Simulation summary

crystal	system	method	remark	result
otherwise H-terminated Ge(001)-(2×1)	reaction GeH3C4H9(g) → GeH2C4H9* + H* (dissociative adsorption) at the two atoms of one dimer (bare Ge and bare Ge), slab model with a 2.56 nm² lateral cell	transition-state theory on rev-vdW-DF2//r2SCAN+rVV10	r2SCAN+rVV10 missed its lab check on barriers	log10 of the rate constant of crossing the barrier in s⁻¹ (from the adsorbed state, 300 °C) 7.6; log10 of the rate constant of crossing the barrier in s⁻¹ (from the adsorbed state, 400 °C) 8.3; log10 of the rate constant of crossing the barrier in s⁻¹ (from the adsorbed state, 500 °C) 8.8
Si(111), with one H on each top Si atom	etch step (*Si)GeF3 → *SiF + GeF2(g) (GeF2 leaving), 1.15 nm² cell	transition-state theory on HSE06-D3(BJ)//r2SCAN+rVV10 with a ωB97M-V cluster correction	r2SCAN+rVV10 missed its lab check on barriers	log10 of the rate constant of crossing the barrier in s⁻¹ (25 °C) -6.3; log10 of the rate constant of crossing the barrier in s⁻¹ (250 °C) 2.0; log10 of the rate constant of crossing the barrier in s⁻¹ (600 °C) 6.5
SiO2(101) (α-cristobalite) with a surface hydroxyl density of 4.9 nm⁻² in the form of single silanols	etch step (*NH)3SiF + HF(g) + HF(g) → (*NH)2SiF2 + *NH2 + HF(g) (HF breaking the Si-N back bond, with a second HF as the proton's relay; NH in place of three of the site's O neighbours), periodic surface cell, 1.63 nm² in area	transition-state theory on ωB97M-V//r2SCAN+rVV10	r2SCAN+rVV10 missed its lab check on barriers; a higher saddle may lie on the way; the products lie above the transition state; the saddle covers only a later part of the step	log10 of the rate constant of crossing the barrier in s⁻¹ (from the adsorbed state, 25 °C) 5.2; log10 of the rate constant of crossing the barrier in s⁻¹ (from the adsorbed state, 250 °C) 8.3; log10 of the rate constant of crossing the barrier in s⁻¹ (from the adsorbed state, 600 °C) 10.0
(100) surface of β-ZrF4	ligand transfer F* + In(CH3)3 → CH3* + InF(CH3)2, which hands CH3 to a top Zr atom (originally bonded to 6 F), periodic surface cell, 1.54 nm² in area	transition-state theory on ωB97M-V//r2SCAN+rVV10	r2SCAN+rVV10 missed its lab check on barriers; a lower path may exist; the products lie above the transition state	log10 of the rate constant of crossing the barrier in s⁻¹ (from the adsorbed state, 150 °C) 9.7; log10 of the rate constant of crossing the barrier in s⁻¹ (from the adsorbed state, 250 °C) 10.1; log10 of the rate constant of crossing the barrier in s⁻¹ (from the adsorbed state, 350 °C) 10.4
(100)-oriented Si0.5Ge0.5 with a 2×1 surface whose dimer atoms each carry one H	etch step (*Ge)(*Si)(*SiH)Ge(OH) + H2O(g) + H2O(g) → (*Si)(*SiH)Ge(OH)2 + *GeH + H2O(g) (H2O breaking the Ge-Ge back bond, with a second H2O as the proton's relay), initial Ge coordination: O 1.81, Si 2.40, Si 2.47, Ge 2.45 Å, 2.45 Å bond broken, cell area 1.22 nm²	transition-state theory on r2SCAN+rVV10	this method missed its lab check on barriers; one random arrangement of the alloy	log10 of the rate constant of crossing the barrier in s⁻¹ (from the adsorbed state, 25 °C) -20.3; log10 of the rate constant of crossing the barrier in s⁻¹ (from the adsorbed state, 250 °C) -6.9; log10 of the rate constant of crossing the barrier in s⁻¹ (from the adsorbed state, 600 °C) 0.3
hydroxylated anatase TiO2(001) (4.7 terminal OH nm⁻²)	reaction O-H* + AlMe2(OiPr) → O-AlMe(OiPr)* + CH4 (first ligand exchange), slab model with a 1.28 nm² lateral cell	transition-state theory on rev-vdW-DF2//r2SCAN+rVV10	r2SCAN+rVV10 missed its lab check on barriers; a barrierless path may exist	log10 of the rate constant of crossing the barrier in s⁻¹ (from the adsorbed state, 100 °C) 4.1; log10 of the rate constant of crossing the barrier in s⁻¹ (from the adsorbed state, 200 °C) 5.9; log10 of the rate constant of crossing the barrier in s⁻¹ (from the adsorbed state, 300 °C) 7.1; log10 of the rate constant of crossing the barrier in s⁻¹ (from the adsorbed state, 400 °C) 7.9
hydroxylated monoclinic HfO2(-111) with 2.3 terminal and 2.3 bridging OH/nm²	reaction O-H* + MoCl5 → O-MoCl4* + HCl (first ligand exchange), slab model with a 1.31 nm² lateral cell	transition-state theory on rev-vdW-DF2//r2SCAN+rVV10	r2SCAN+rVV10 missed its lab check on barriers; a higher saddle may lie on the way; a lower path may exist; other bonds change too	log10 of the rate constant of crossing the barrier in s⁻¹ (from the adsorbed state, 100 °C) -1.1; log10 of the rate constant of crossing the barrier in s⁻¹ (from the adsorbed state, 200 °C) 2.0; log10 of the rate constant of crossing the barrier in s⁻¹ (from the adsorbed state, 300 °C) 4.0; log10 of the rate constant of crossing the barrier in s⁻¹ (from the adsorbed state, 400 °C) 5.5
(111) surface of palladium carrying 3.8 Br per nm² on the terrace	etch step *PdBr + *Br → PdBr2(g) (the Pd is an adatom, and takes Br from the terrace), periodic surface cell, 1.05 nm² in area	transition-state theory on r2SCAN+rVV10	not checked against measurements; r2SCAN+rVV10's magnetism here may be an artefact; the products lie above the transition state; the saddle may be that of another motion	log10 of the rate constant of crossing the barrier in s⁻¹ (25 °C) 11.6; log10 of the rate constant of crossing the barrier in s⁻¹ (250 °C) 11.8; log10 of the rate constant of crossing the barrier in s⁻¹ (600 °C) 12.0